We ran r²SCAN+rVV10 on triclinic ordered InTe0.5Se2.5 (P-1) and found that its theoretical band-gap energy is 1.01 eV.
We ran r2SCAN on the trigonal Pd6S(10-11) surface (P-31c) and found that its work function φ is 4.72 eV.
When rhombohedral Ga2ZnCuMn4 (R-3m) is calculated with r2SCAN, the bulk modulus K is 91 GPa.
We ran r²SCAN+rVV10 on orthorhombic AlC3N5 (Pmmn) and found that its cell volume per atom is 9.9 Å³/atom.
We ran r2SCAN on NiPd (R-3m) and found that its ΔH_f is 0.03 eV per atom.
We ran r²SCAN+rVV10 on orthorhombic Mn3MoNbP5 (Pmma) and found that its theoretical density is 6.12 g/cm3, its energy relative to competing phases is 103 meV/atom, its cohesive energy (E_coh) is 4.71 eV per atom and its density of states at the Fermi energy is 0.42 per eV per atom.
We ran r²SCAN+rVV10 on orthorhombic Ti2SeS2 (Fddd) (remark: the magnetic order is undecided) and found that its maximum on-site magnetic moment is 0.45 μ_B, its spontaneous magnetization is 0.00 T, its absolute DOS spin polarization at E_F is 0.00 % and its min(E_non-FM) − E_FM is -3 meV per magnetic atom.
We ran r²SCAN+rVV10 on trigonal ordered InTe0.5S2.5 (P3m1) and found that its theoretical band-gap energy is 0.50 eV.